DFT results

We ran rev-vdW-DF2 with HSE06 band edges on the point defect C_Se in MgSe4Zn3 in P-43m (chemically ordered alloy, elemental reservoirs (Δμ_i = 0 for all species)) (remark: not checked against measurements) and found that its energy of defect formation with the Fermi level at the gap centre is 5.16 eV and its equilibrium charge state for a mid-gap Fermi level is -1 e. When Re on Al's site in InAlP2 in P-4m2 (with the pure elements as reservoirs) is calculated with rev-vdW-DF2 with HSE06 band edges (remark: not checked against measurements), the energy of defect formation with the Fermi level at the gap centre is 3.25 eV and the equilibrium charge state for a mid-gap Fermi level is 0.00 e. When the point defect Pd_i in cubic scandium oxide in Ia-3 (Δμ_i = 0 for all elements, relative to the elemental phases) is calculated with rev-vdW-DF2 with HSE06 band edges (remark: a lower state may be missing; not checked against measurements), the energy of defect formation with the Fermi level at the gap centre is 4.47 eV and the equilibrium charge state for a mid-gap Fermi level is 0.00 e. We ran rev-vdW-DF2 with HSE06 band edges on the point defect P_As in Al3As4In in P-43m (chemically ordered alloy, elemental reservoirs (Δμ_i = 0 for all species)) (remark: not checked against measurements) and found that its energy of defect formation with the Fermi level at the gap centre is -0.19 eV and its equilibrium charge state for a mid-gap Fermi level is 0.00 e. When Pb on Al's site in rhombohedral LaAlO3 in R-3c (with the pure elements as reservoirs) is calculated with r2SCAN with HSE06 band edges (remark: not checked against measurements), the energy of defect formation with the Fermi level at the gap centre is 8.89 eV and the equilibrium charge state for a mid-gap Fermi level is 1 e. We ran rev-vdW-DF2 with HSE06 band edges on the point defect Gd_Li in ferroelectric lithium niobate in R3c (Δμ_i = 0 for all elements, relative to the elemental phases) (remark: the guest's 4f shell is frozen; not checked against measurements) and found that its energy of defect formation with the Fermi level at the gap centre is -4.06 eV and its equilibrium charge state for a mid-gap Fermi level is 2 e. When interstitial Ar in zinc-blende BP in F-43m (with the pure elements as reservoirs) is calculated with r2SCAN with HSE06 band edges (remark: a lower state may be missing; not checked against measurements), the energy of defect formation with the Fermi level at the gap centre is 12.62 eV and the equilibrium charge state for a mid-gap Fermi level is 0.00 e. We ran r2SCAN+rVV10 with HSE06 band edges on Si on As's site in Al4Sb3As in P-43m (an ordered alloy, with the pure elements as reservoirs) (remark: not checked against measurements) and found that its energy of defect formation with the Fermi level at the gap centre is 1.62 eV and its equilibrium charge state for a mid-gap Fermi level is -1 e. We ran HSE on Mo on Ga's site in Ga7AlAs8 in F-43m (an ordered alloy, on the 4a site with 4 As neighbours at a mean 2.46 Å, with the pure elements as reservoirs) (remark: a hybrid suits this metal reservoir poorly; not checked against measurements) and found that its energy of defect formation with the Fermi level at the gap centre is 2.71 eV, its equilibrium charge state for a mid-gap Fermi level is 1 e, its formation energy E_f of the defect with charge +1 for a Fermi level at the top of the valence band is 1.97 eV, its formation energy E_f of the defect with charge 0 for a Fermi level at the top of the valence band is 2.92 eV and its formation energy E_f of the defect with charge -1 for a Fermi level at the top of the valence band is 4.12 eV. We ran rev-vdW-DF2 with HSE06 band edges on the point defect Ag_i in gamma-indium monoselenide in R3m (Δμ_i = 0 for all elements, relative to the elemental phases) (remark: a lower state may be missing; not checked against measurements) and found that its energy of defect formation with the Fermi level at the gap centre is 0.87 eV and its equilibrium charge state for a mid-gap Fermi level is 1 e. We ran HSE on interstitial Fe in Pb2ZrTiO6 in R3m (with the pure elements as reservoirs) (remark: a lower state may be missing; a hybrid suits this metal reservoir poorly; not checked against measurements) and found that its energy of defect formation with the Fermi level at the gap centre is 0.53 eV, its equilibrium charge state for a mid-gap Fermi level is 2 e, its formation energy E_f of the defect with charge +5 for a Fermi level at the top of the valence band is -6.56 eV, its formation energy E_f of the defect with charge +4 for a Fermi level at the top of the valence band is -6.32 eV, its formation energy E_f of the defect with charge +3 for a Fermi level at the top of the valence band is -5.19 eV and its formation energy E_f of the defect with charge +2 for a Fermi level at the top of the valence band is -3.39 eV. We ran rev-vdW-DF2 with HSE06 band edges on the point defect Sc_Al in Al7InN8 in Cm (ordered alloy, Wyckoff position 2a, coordinated by 4 N at an average distance of 1.91 Å, chemical potentials referenced to the elemental phases) (remark: not checked against measurements) and found that its energy of defect formation with the Fermi level at the gap centre is -0.08 eV and its equilibrium charge state for a mid-gap Fermi level is 0.00 e. We ran HSE on the point defect K_Si in β-silicon nitride in P6_3/m (Δμ_i = 0 for all elements, relative to the elemental phases) (remark: not checked against measurements) and found that its energy of defect formation with the Fermi level at the gap centre is 7.69 eV, its equilibrium charge state for a mid-gap Fermi level is -3 e, its formation energy E_f of the defect with charge +1 for a Fermi level at the top of the valence band is 10.11 eV, its formation energy E_f of the defect with charge 0 for a Fermi level at the top of the valence band is 10.77 eV, its formation energy E_f of the defect with charge -1 for a Fermi level at the top of the valence band is 11.99 eV and its formation energy E_f of the defect with charge -2 for a Fermi level at the top of the valence band is 13.66 eV. We ran rev-vdW-DF2 with HSE06 band edges on Ca on Ge's site in α-GeSe in Pnma (with the pure elements as reservoirs) (remark: not checked against measurements) and found that its energy of defect formation with the Fermi level at the gap centre is -3.05 eV and its equilibrium charge state for a mid-gap Fermi level is 0.00 e. When vanadium (V, which isn't a vacancy) on Ga's site in luzonite Ga3AlAs4 in P-43m (an ordered alloy, with the pure elements as reservoirs) is calculated with HSE (remark: a hybrid suits this metal reservoir poorly; not checked against measurements), the energy of defect formation with the Fermi level at the gap centre is 0.27 eV, the equilibrium charge state for a mid-gap Fermi level is 0.00 e, the formation energy E_f of the defect with charge 0 for a Fermi level at the top of the valence band is 0.27 eV and the formation energy E_f of the defect with charge -1 for a Fermi level at the top of the valence band is 1.60 eV. When Sn on Ge's site in Ge4SeS3 in P-1 (an ordered alloy, on the 2i site with 3 S neighbours at a mean 2.44 Å, with the pure elements as reservoirs) is calculated with HSE (remark: not checked against measurements), the energy of defect formation with the Fermi level at the gap centre is -0.37 eV, the equilibrium charge state for a mid-gap Fermi level is 0.00 e and the formation energy E_f of the defect with charge 0 for a Fermi level at the top of the valence band is -0.37 eV. When Br substituting for As in ordered AlSb₀.₅As₀.₅ in No. 115 (ordered alloy, elemental reference states for all atomic chemical potentials) is calculated with r2SCAN+rVV10 with HSE06 band edges (remark: not checked against measurements), the energy of defect formation with the Fermi level at the gap centre is 1.26 eV and the equilibrium charge state for a mid-gap Fermi level is 2 e. We ran rev-vdW-DF2 with HSE06 band edges on the point defect I_S in zinc-blende cadmium sulfide in F-43m (Δμ_i = 0 for all elements, relative to the elemental phases) (remark: not converged with the cell's size; not checked against measurements) and found that its energy of defect formation with the Fermi level at the gap centre is 0.22 eV and its equilibrium charge state for a mid-gap Fermi level is 1 e. We ran rev-vdW-DF2 with HSE06 band edges on the point defect Cd_Ba in rhombohedral barium titanate (Δμ_i = 0 for all elements, relative to the elemental phases) (remark: not checked against measurements) and found that its energy of defect formation with the Fermi level at the gap centre is 5.47 eV and its equilibrium charge state for a mid-gap Fermi level is 0.00 e. We ran r2SCAN+rVV10 with HSE06 band edges on the point defect P_Cd in CdMg3Te4 in P-43m (chemically ordered alloy, elemental reservoirs (Δμ_i = 0 for all species)) (remark: not checked against measurements) and found that its energy of defect formation with the Fermi level at the gap centre is 3.13 eV and its equilibrium charge state for a mid-gap Fermi level is 1 e. When the point defect Al_Pb in B1 lead sulfide (Δμ_i = 0 for all elements, relative to the elemental phases) is calculated with rev-vdW-DF2 with HSE06 band edges (remark: not checked against measurements), the energy of defect formation with the Fermi level at the gap centre is -0.53 eV and the equilibrium charge state for a mid-gap Fermi level is 1 e. When the point defect Br_Te in tellurobismuthite (bismuth telluride) (Wyckoff 3a site with 6 Bi neighbours, mean distance 3.27 Å, chemical potentials set to the elemental phases) is calculated with rev-vdW-DF2 with HSE06 band edges (remark: not checked against measurements), the energy of defect formation with the Fermi level at the gap centre is -0.61 eV and the equilibrium charge state for a mid-gap Fermi level is 1 e. When the point defect Ar_i in HZO (HfZrO4) in P2_1 (chemically ordered alloy, elemental reservoirs (Δμ_i = 0 for all species)) is calculated with r2SCAN with HSE06 band edges (remark: a lower state may be missing; not checked against measurements), the energy of defect formation with the Fermi level at the gap centre is 7.03 eV and the equilibrium charge state for a mid-gap Fermi level is 0.00 e. We ran r2SCAN with HSE06 band edges on the point defect K_Y in trigonal yttrium oxyfluoride (Δμ_i = 0 for all elements, relative to the elemental phases) (remark: not checked against measurements) and found that its energy of defect formation with the Fermi level at the gap centre is 6.32 eV and its equilibrium charge state for a mid-gap Fermi level is -2 e.